Simulation summary

- TaMoS2Se2 (space group P-6m2), V_{S}⁰, pure-element reservoirs, 24-atom supercell: PBE+D3(BJ) formation energy E_f 3.7 eV
- Mg3Zn3S5Se (space group P3m1), V_{Zn}⁰ (site 2 of 3), pure-element reservoirs, 48-atom supercell: r2SCAN+rVV10 (remark: doubtful: it includes the strain energy of another functional's geometry) formation energy E_f 4.7 eV
- ordered SnS1.75Se0.25 (space group P1), V_{S}⁰ (site 3 of 7), pure-element reservoirs, 24-atom supercell: rev-vdW-DF2 formation energy E_f 1.6 eV
- Cu2Al3 (space group P-3m1), C_{i}⁰, supercell of 30 atoms, under copper-rich conditions: MACE-MPA-0 (machine-learned potential) formation energy E_f 2.0 eV
- ordered Si0.5Ge0.4Sn0.1 (space group Imm2), V_{Si}⁰ (site 4 of 5), pure-element reservoirs, 50-atom supercell: PBE formation energy E_f 0.8 eV
- ordered MoS1.75Se0.25 (space group P3m1), S_{Se}⁰, pure-element reservoirs, 48-atom supercell: SevenNet-0+D3(BJ) (machine-learned potential) formation energy E_f -0.5 eV
- zirconium germanate (space group I41/a), V_{O}⁰, pure-element reservoirs, 24-atom supercell: PBE (remark: doubtful: it includes the strain energy of another functional's geometry) formation energy E_f 3.6 eV
- ordered Cd0.25Zn0.75S0.5Se0.5 (space group Cm), Se_{i}⁰, +2.4% biaxial epitaxial strain on (11-20) (ordered-phase indexing), 32-atom simulation cell, elemental phases as reference: r2SCAN+D4 (remark: doubtful: it includes the strain energy of another functional's geometry) formation energy E_f 1.9 eV
- ordered Cd0.75Zn0.25S0.25Se0.75 (space group R3m), V_{Cd}⁰, pure-element reservoirs, 32-atom supercell: PBE formation energy E_f 3.4 eV
- magnesium oxide (space group Fm-3m), F_{i}⁰, supercell of 32 atoms, under oxygen-rich conditions: SevenNet-0 (machine-learned potential) formation energy E_f 0.9 eV
- WGeSi (space group I4mm), neutral Si vacancy, 27-atom cell, from the pure elements: PBEsol formation energy E_f 2.1 eV
- ScIn2Al3N6 (space group P3m1), O_{i}⁰, pure-element reservoirs, 36-atom supercell: PBEsol formation energy E_f -1.1 eV
- Na7Al3O8 (space group P-1), neutral Li interstitial, 36-atom cell, from the pure elements: PBEsol formation energy E_f 0.9 eV
- ordered In0.5Al0.5P (space group P3m1), V_{Al}⁰ (site 1 of 2), pure-element reservoirs, 32-atom supercell: PBE+D4 (remark: doubtful) formation energy E_f 4.7 eV
- ordered Ge0.875Si0.125 (space group R3m), V_{Ge}⁰ (site 4 of 7), supercell of 32 atoms, under germanium-rich conditions: optB86b-vdW (remark: doubtful: it includes the strain energy of another functional's geometry) formation energy E_f 1.7 eV
- Pb6S5Se (space group P-3m1), neutral S vacancy (site 3 of 3), 36-atom cell, from the pure elements: LDA formation energy E_f 2.2 eV
- AuIn4 (space group I4/mmm), neutral Au vacancy, 25-atom cell, In-rich: SevenNet-0 (machine-learned potential) formation energy E_f -0.5 eV
- FeAsCl (space group Pmn21), V_{As}⁰, pure-element reservoirs, 24-atom supercell: PBEsol formation energy E_f 2.6 eV
- TaNbO5 (space group Pm), neutral O vacancy (site 5 of 5), 28-atom cell, from the pure elements: SevenNet-l3i5 (machine-learned potential) formation energy E_f 5.0 eV
- ordered CdS0.5Se0.5 (space group P-4m2), V_{Se}⁰, pure-element reservoirs, 32-atom supercell: PET-OMat-S (machine-learned potential) formation energy E_f 2.7 eV
- Zr5Al2C3 (space group R-3m), V_{C}⁰ (site 2 of 2), pure-element reservoirs, 30-atom supercell: PBE (remark: doubtful: it includes the strain energy of another functional's geometry) formation energy E_f 3.0 eV
- IrPd2NiGe2 (space group P-4m2), Ir_{Ni}⁰, pure-element reservoirs, 24-atom supercell: PBE formation energy E_f 1.1 eV
- andalusite (Al2SiO5), V_{O}⁰ (site 1 of 4), pure-element reservoirs, 32-atom supercell: WC (remark: doubtful: it includes the strain energy of another functional's geometry) formation energy E_f 6.0 eV
- ZrTaIr2Si2 (space group Pmn21), Zr_{Si}⁰ (next to 4 Ir, 2 Ta and 3 Zr), pure-element reservoirs, 24-atom supercell: PBEsol formation energy E_f 4.0 eV